Calculated properties

At the r2SCAN level, TiV3 in Cmcm shows an a of 6.170 angstrom, a b lattice parameter of 8.727 angstrom, a c lattice constant of 4.229 angstrom, a D$_{calc}$ of 5.854 g/cm^3, an avg. NN distance r$_{NN}$ of 2.562 angstrom and a minimum nearest-neighbour distance of 2.528 angstrom.